Calculated properties

DD-PBE0 on HSE06 geometries run on monoclinic HfO2 [P2_1/c, no. 14], defect pair of a missing O atom and S replacing O, q = +1, S = 1/2, 3-fold and 3-fold coordinated O sites with mean Hf–O distances of 2.08 and 2.08 Å, approximate C1 symmetry finished: total hafnium spin population = 0.62 electrons, total oxygen spin population = 0.30 electrons, total sulfur spin population = 0.08 electrons